DFT results

Ru3 adsorbed on NH2-terminated α-cristobalite SiO2(101) with 4.9 groups per nm², lowest form found, unreacted with the surface / DFT (PBEsol) (remark: the same calculation in r2SCAN+rVV10 missed its lab check; may include a change of the surface itself; an atom lies within the surface; includes the cost of raising sunken adatoms to the surface; rests on an intact structure that is metastable against reacting with the surface; the surface is metastable, as it has a lower form) / per-atom dissociation energy of the supported cluster into isolated adatoms: 0.49 eV / binding energy of one atom to the rest of the adsorbed cluster, relative to an isolated adatom (positive if bound): 0.72 eV
3-atom Ru cluster on TiN(111) capped by 1 ML NH occupying the N sites of the following layer, lowest form found, unreacted with the surface / r2SCAN+rVV10 (remark: this method missed its lab check; rests on an intact structure that is metastable against reacting with the surface; an idealized termination) / per-atom dissociation energy of the supported cluster into isolated adatoms: 0.25 eV / binding energy of one atom to the rest of the adsorbed cluster, relative to an isolated adatom (positive if bound): 1.00 eV / per-atom energy with the bulk metal as zero: 3.49 eV / energy released per atom on forming the adsorbed cluster from free gas-phase atoms (positive if exothermic): 3.18 eV
Mg_2/α-Al2O3(0001) (clean surface), lowest form found, unreacted with the surface / HSE06+D3(BJ)//r2SCAN+rVV10 (remark: the same calculation in r2SCAN+rVV10 missed its lab check) / per-atom dissociation energy of the supported cluster into isolated adatoms: -0.06 eV / binding energy of one atom to the rest of the adsorbed cluster, relative to an isolated adatom (positive if bound): -0.12 eV / energy released per atom on forming the adsorbed cluster from free gas-phase atoms (positive if exothermic): 1.43 eV
4-atom copper cluster on the (111) surface of silicon, each top Si atom capped by one H, lowest form found, unreacted with the surface / HSE06+D3(BJ)//r2SCAN+rVV10 (remark: the same calculation in r2SCAN+rVV10 missed its lab check; an atom lies within the surface; includes the cost of raising sunken adatoms to the surface; rests on an intact structure that is metastable against reacting with the surface) / per-atom dissociation energy of the supported cluster into isolated adatoms: 0.38 eV
cluster of 2 copper atoms on the ruthenium (0001) surface with a quarter monolayer of oxygen ordered (2×2) in hcp hollow sites, lowest form found, unreacted with the surface / RPBE (remark: the same calculation in r2SCAN+rVV10 missed its lab check) / per-atom dissociation energy of the supported cluster into isolated adatoms: 0.06 eV / binding energy of one atom to the rest of the adsorbed cluster, relative to an isolated adatom (positive if bound): 0.12 eV / per-atom energy with the bulk metal as zero: 0.67 eV / energy released per atom on forming the adsorbed cluster from free gas-phase atoms (positive if exothermic): 2.37 eV
6-atom Ta cluster on a free-standing MoS2 monolayer with 1/16 of the top-layer S atoms removed, lowest form found, unreacted with the surface / HSE06+D3(BJ)//r2SCAN+rVV10 (remark: the same calculation in r2SCAN+rVV10 missed its lab check; each separated part has a vacancy of its own; rests on an intact structure that is metastable against reacting with the surface) / per-atom dissociation energy of the supported cluster into isolated adatoms: -0.46 eV / E_frag (4 + 2 atoms, fragments adsorbed): 0.75 eV
5-atom gold cluster on the bare (001) face of β-Mo2N, lowest form found, unreacted with the surface / DFT (PBEsol) (remark: the same calculation in r2SCAN+rVV10 missed its lab check) / per-atom dissociation energy of the supported cluster into isolated adatoms: 0.02 eV / binding energy of one atom to the rest of the adsorbed cluster, relative to an isolated adatom (positive if bound): 0.48 eV / per-atom energy with the bulk metal as zero: -0.26 eV / energy released per atom on forming the adsorbed cluster from free gas-phase atoms (positive if exothermic): 3.99 eV / E_frag (3 + 2 atoms, fragments adsorbed): 2.49 eV
clean MgO(100) surface with an adsorbed Al_6 cluster, lowest form found, unreacted with the surface / rev-vdW-DF2 (remark: the same calculation in r2SCAN+rVV10 missed its lab check) / per-atom dissociation energy of the supported cluster into isolated adatoms: 1.13 eV / binding energy of one atom to the rest of the adsorbed cluster, relative to an isolated adatom (positive if bound): 1.32 eV / per-atom energy with the bulk metal as zero: 0.97 eV / energy released per atom on forming the adsorbed cluster from free gas-phase atoms (positive if exothermic): 2.37 eV / E_frag (4 + 2 atoms, fragments adsorbed): 1.09 eV / E_frag (3 + 3 atoms, fragments adsorbed): 2.01 eV
2-atom copper nucleus on clean WC(0001) (W-terminated), lowest form found, unreacted with the surface / DFT (PBEsol) (remark: the same calculation in r2SCAN+rVV10 missed its lab check) / per-atom dissociation energy of the supported cluster into isolated adatoms: 0.04 eV / binding energy of one atom to the rest of the adsorbed cluster, relative to an isolated adatom (positive if bound): 0.09 eV / per-atom energy with the bulk metal as zero: 0.28 eV / energy released per atom on forming the adsorbed cluster from free gas-phase atoms (positive if exothermic): 3.79 eV
Mg_6/graphene, lowest form found, unreacted with the surface / r2SCAN+rVV10 (remark: this method missed its lab check; a larger cell may hold a lower, longer shape) / per-atom dissociation energy of the supported cluster into isolated adatoms: 0.49 eV / binding energy of one atom to the rest of the adsorbed cluster, relative to an isolated adatom (positive if bound): 0.59 eV / per-atom energy with the bulk metal as zero: 1.18 eV / energy released per atom on forming the adsorbed cluster from free gas-phase atoms (positive if exothermic): 0.63 eV / E_frag (4 + 2 atoms, fragments adsorbed): 1.28 eV / E_frag (3 + 3 atoms, fragments adsorbed): 1.77 eV
In_5 on bare β-Mo2N-type tetragonal W2N(001), lowest form found, unreacted with the surface / RPBE (remark: the same calculation in r2SCAN+rVV10 missed its lab check; the surface is metastable, as it has a lower form) / per-atom dissociation energy of the supported cluster into isolated adatoms: 0.01 eV / binding energy of one atom to the rest of the adsorbed cluster, relative to an isolated adatom (positive if bound): 0.04 eV / energy released per atom on forming the adsorbed cluster from free gas-phase atoms (positive if exothermic): 2.51 eV / E_frag (3 + 2 atoms, fragments adsorbed): 0.28 eV
cluster of 4 Pd atoms on a 1L h-BN sheet, lowest form found, unreacted with the surface / DFT (PBEsol) (remark: the same calculation in r2SCAN+rVV10 missed its lab check) / per-atom dissociation energy of the supported cluster into isolated adatoms: 1.01 eV / binding energy of one atom to the rest of the adsorbed cluster, relative to an isolated adatom (positive if bound): 2.24 eV / per-atom energy with the bulk metal as zero: 2.08 eV / energy released per atom on forming the adsorbed cluster from free gas-phase atoms (positive if exothermic): 2.36 eV / E_frag (2 + 2 atoms, fragments adsorbed): 2.94 eV